DFT results

Task: estimate the HSE06-D3(BJ)//r2SCAN+rVV10 result for the reaction C2H4(g) → C2H4* (addition to dangling bonds; one C atom bonds to each site) at neighbouring atoms of two dimers in one row (bare Si and bare Si) on clean Si(001) 2×1 (2.36 nm² slab cell) (remark: not checked against measurements).
Answer: adsorption energy before reaction (negative if bound) -0.86 eV

Q: What does GGA-PBEsol give for Pca2₁ ZrO$_{2}$ with 6.25% Ce on the cation sites ((001) film with ε$_{xx}$ = ε$_{yy}$ = -3% in the film plane, one quasirandom Zr$_{30}$Ce$_{2}$O$_{64}$ supercell, monodomain, index 1 for the long axis, index 3 for the polarization direction relative to fluorite) (remark: not checked against measurements)?
A: The elastic modulus C44 is 83 GPa, the elastic modulus C55 is 93 GPa and the elastic modulus C66 is 140 GPa.

Q: What does ωB97X-D3(BJ) give for gaseous WSCl3⁻ (triplet, anion of: trichlorosulfidotungsten)?
A: The integrated spin density on each Cl atom (Hirshfeld partitioning) is 0.12.

Q: What does HSE06-D3(BJ)//r2SCAN+rVV10 give for the etch reaction HfF4(s) + H(Me2amd)(g) → HfF3(Me2amd)(g) + HF(g) (Me2amd = N,N'-dimethylacetamidinate) of HfF$_{4}$ (bulk) (C2/c) (remark: only r2SCAN+rVV10 has a lab check's verdict)?
A: The overall reaction energy, normalized per atom removed is 2.52 eV.